DFT results

Task: estimate the r²SCAN result for interstitial H at the Σ9 (221)[1-10] symmetric tilt grain boundary in diamond-cubic Si (most stable interstitial site, charge 0, one solute atom per 1.33 nm²) (remark: not checked against measurements).
Answer: E_seg relative to an interstitial site in bulk Si (negative if bound) -0.23 eV